DFT results

formula; space group; functional; formation energy [eV/atom]
rhombohedral ScInO3; R-3; DFT-HSE06; -2.65